Simulation summary

1. amorphous In-Ga mixed oxide with a molar In-to-Ga ratio of 1:2, O atom (bonded to 1 In and 2 Ga; 3.31 Å from the defect) at an O vacancy holding two H (charge +2; as one H on metal and a hydroxyl; the missing O was bonded to 3 Ga; nearest metals Ga at 1.8 Å, Ga at 2.3 Å, Ga at 2.7 Å, Ga at 3.0 Å and Ga at 3.0 Å): HSE06 on r2SCAN geometries (remark: such values missed their lab check; a learned potential made the glass) NQCC C_Q for ¹⁷O 4.83 MHz